DFT results

Task: estimate the LDA result for a (110) slab of tetragonal manganese mononitride (MnN) in I4/m (5.3 Å thick).
Answer: density of states within about 0.2 eV of the Fermi energy 0.927 states/eV per atom